Computed values

## amorphous InGaZnO4 of low density (5.53 g/cm³), Zn atom (bonded to 4 O at 1.89 to 2.31 Å), defect-free, quenched sample 4
r2SCAN with semicore states results
remark: such values missed their lab check; a learned potential made the glass
⁶⁷Zn quadrupolar coupling constant C_Q: 38.5 MHz